DFT results

[r²SCAN+rVV10] short-circuited TiN(111)/Hf0.5Zr0.5O2(001)/TiN(111) capacitor with a polar Pca2_1 film and Ti-terminated electrodes, 8 cation planes thick, ordered alloy, rock-salt TiN strained to fit the film, abrupt single-domain model, polarization counted from cubic fluorite, with 1/2 O added for each outermost cation at its top interface, polarized toward the top interface, planes counted from the interface that the polarization points away from (remark: not checked against measurements): average cation charge from Bader analysis in cation layer 7 = 2.60 e, average cation charge from Bader analysis in cation layer 8 = 2.22 e
[r²SCAN on r²SCAN+rVV10 geometries] pristine Ru(0001), surface Ru atom (bonded to 9 Ru, and to C of the adsorbate; 0.1 Å above the adsorbate-free surface's top heavy atom) beside reacted Mo(C6H6)2 (split into C12H10Mo (on Ru) and 2 × H (on Ru)), coverage 0.99 per nm² (remark: other products may be lower): ground-state partial charge on Ru from Bader analysis = 0.05 e, Ru Bader charge (core-hole state, incl. hole charge) = -0.22 e
[DFT (r2SCAN)] amorphous InGaZnO4 (cooled at 270 K/ps), Zn atom (neighbours O at 1.91, 1.95, 2.03 and 2.05 Å; H at 1.79 Å; nearest metal Ga at 3.05 Å; 1.79 Å from the defect) at interstitial H (charge 0; as H on metal; nearest metals Zn at 1.8 Å, Zn at 2.0 Å, In at 2.3 Å, Ga at 2.7 Å and Ga at 3.1 Å) (remark: a learned potential made the glass; the isotropic part lacks core polarization; this form is never the stable one in HSE06): ⁶⁷Zn isotropic hf coupling = -63.8 MHz, smallest-magnitude ⁶⁷Zn A-tensor principal component = -54.3 MHz, zinc-67 principal hyperfine parameter A of intermediate magnitude = -57.5 MHz, ⁶⁷Zn hyperfine principal value (largest in magnitude) = -79.6 MHz
[HSE06+rVV10 on r²SCAN+rVV10 geometries] isolated Cr atom on substrate-free 1H-WS2 single layer with a through-thickness S divacancy, one S atom missing from each face at the same lateral site (remark: not checked against measurements; assumes that the spin changes freely): penetration barrier through the sheet from the landing site = 4.49 eV
[ωB97M-V//ωB97X-D3(BJ)] gas-phase ion-pair formation e⁻ + GaBr3(py) → GaBr2(py)⁺ + Br⁻ + e⁻, py: pyridine (remark: not checked against measurements): reaction threshold energy from thermochemistry at 0 K = 6.49 eV
[RPBE-D3//r²SCAN+rVV10] atomic F adsorbed on diamond(111), with one H on each top C atom, coverage 1.14 per nm², reacted: HF (with H from the surface, unbound) (remark: not checked against measurements; other products may be lower): energy change on reactive adsorption of the gas-phase molecule (negative if exothermic) = -2.09 eV
[DFT (r2SCAN)] N interstitial in an amorphous HfO2 stack sandwiched between TaN(001) electrodes, with 4.8 more O atoms per nm², 1.6 Å from the electrode's outer plane at interface 1, 8.0×10¹³ per cm² (remark: one site in one model): number of electrons transferred from the defect to the electrode (Bader) = -1.40, shortest bond length of the N atom, to Ta = 1.87 angstrom, Bader charge of the N atom = -1.47 e
[hybrid DFT (HSE06)] wurtzite GaN [P63mc], interstitial Ti, charge +1, spin 3/2, about C3v symmetry, nucleus: Ga with 4 N at 1.94 to 1.95 Å, 5.63 Å from the atom with the most spin, mean of 3 alike (remark: the ground state is unsure; the isotropic part lacks core polarization): smallest-magnitude principal value of the ⁶⁹Ga hyperfine tensor = 2.74 MHz, intermediate-magnitude principal value of the ⁶⁹Ga hyperfine tensor = 2.77 MHz, ⁶⁹Ga A-tensor eigenvalue of largest magnitude = 3.17 MHz